{"formula": "Sn2PbS3", "sg": "I4/mmm", "xc": "rVV10", "computed bandgap energy [eV]": 0.00}
{"formula": "FePdP", "sg": "P4/nmm", "xc": "HSE", "computed bandgap energy [eV]": 0.00}
{"formula": "Zn4SiGe3As8", "sg": "C2", "xc": "GGA-PBEsol", "computed bandgap energy [eV]": 0.00}
{"formula": "1T-platinum disulphide", "case": "+2% biaxial strain in the (10-10) plane", "xc": "GFN1-xTB (tight binding)", "remark": "doubtful: the gap is so narrow that the bands may be crossed or inverted", "computed bandgap energy [eV]": 0.09, "experimental value": "unstrained PtS2 (P-3m1): band gap 0.95 eV"}